DFT results

formula  space group  case  functional  remark  result
intermetallic Ni₃Cu  P6₃/mmc  -  DFT-r2SCAN  -  modulus of rigidity 83 GPa; elastic modulus 219 GPa
SnOHBr  R3m  -  r2SCAN+rVV10  -  computed smallest direct gap 2.81 eV
intermetallic MnBe₂  P6₃/mmc  -  DFT-r2SCAN  -  heat of formation -0.24 eV/atom
scandium tantalum germanide ScTa₆Ge  Cmcm  compare: mixture  BEEF-vdW against the same mixture relaxed again  -  BEEF-vdW decomposition energy ΔE_d (compound minus competing-phase mixture) 31 meV per atom
Lu2ZnO4  Pnma  -  DFT-r2SCAN  -  computed energy gap 3.12 eV
Cs2EuO2  Pbcn  -  DFT-r2SCAN  -  atomic volume 26.6 Å^3/atom
Sr3SnN  Pm-3m  -  r2SCAN+rVV10  -  ρ_calc 4.64 g/cm³; cohesive energy per atom 3.64 eV/atom; DOS at E_F 0.757 per eV per atom
manganese boride Mn₃B₄  Immm  -  DFT-r2SCAN  -  bulk elastic modulus 242 GPa
hafnium iron arsenide HfFeAs₂  P4/nmm  -  r2SCAN+rVV10  the magnetic order is undecided  net magnetization 0.00 μB per atom
Al6TcO12  R-3  -  DFT-HSE06  -  ρ_calc 4.49 g/cm³; decomposition energy ΔE_d (compound minus competing phases) 107 meV per atom
intermetallic Fe₂Pd₃CuAl₆  Immm  (123) facet  DFT-r2SCAN  -  γ_surf 1.53 J/m^2
manganese rhenium oxide Mn₂ReO₆  P-31m  -  DFT-r2SCAN  -  heat of formation -1.88 eV/atom